r²SCAN predicts that Ta$_2$MoIr (space group Fm-3m) (on the lattice of Ta2NbIr) has a min. optical phonon freq. at Γ (imag. as negative) of 125.7 cm^-1. rev-vdW-DF2 predicts that 2H-tantalum(IV) sulfide (space group P6$_3$/mmc) (-3% biaxial strain in the (0001) plane) has a min. optical phonon freq. at Γ (imag. as negative) of 30.47 cm^-1. HSE06 gives Ga$_6$AlAsSb$_6$ (space group Imm2) (+1% uniaxial strain along [100]) a min. optical phonon freq. at Γ (imag. as negative) of 41.89 cm^-1. r²SCAN predicts that Ca2MoO5 (space group C2) (at 3 GPa) has a min. optical phonon freq. at Γ (imag. as negative) of 162.2 cm^-1. r²SCAN predicts that In$_2$Al$_2$PSb$_3$ (space group P3m1) has a min. optical phonon freq. at Γ (imag. as negative) of 29.39 cm^-1, a lattice thermal conductivity at 300 K, averaged over x, y and z of 7.735 W m-1 K-1 and a directionally averaged lattice thermal conductivity at 300 K without isotope scattering of 7.776 W m-1 K-1. HSE06 predicts that AlZn$_3$ (space group Pm-3m) (on the lattice of AlPd3) has a min. optical phonon freq. at Γ (imag. as negative) of 124.9 cm^-1. SevenNet-l3i5 (machine-learned potential) predicts that NbVW$_2$ (space group P4/mmm) has a min. optical phonon freq. at Γ (imag. as negative) of 99.64 cm^-1. MACE-MPA-0 (machine-learned potential) predicts that Ru$_3$RhSn$_8$ (space group P422) (+2% biaxial strain in the (100) plane, other dimensions held) has a min. optical phonon freq. at Γ (imag. as negative) of 50.84 cm^-1.